Calculated properties

Pb3CGe2 [Cm, monoclinic] by PET-MAD-S 1.6 (machine-learned potential) (remark: without LO-TO splitting) => highest optical phonon frequency at Γ 458 1/cm
selenium [P3121, trigonal], -1.5% biaxial strain parallel to (0001) by r²SCAN+rVV10 => lowest q = 0 optical phonon frequency ν_opt (minus sign if imaginary) 113.1 1/cm
Al2GaPAs2 [P3m1, trigonal], +1.5% [0001] uniaxial strain by GFN1-xTB (tight binding) => strain energy 1.641 meV/atom, σ (uniaxial, tension positive) 1.585 GPa
NiFeSi4 [P4/mmm, tetragonal] by DFT (PBE) => computed band gap on the k-point mesh, which may exceed the true gap (0 if below 0.1 eV) 0.00 eV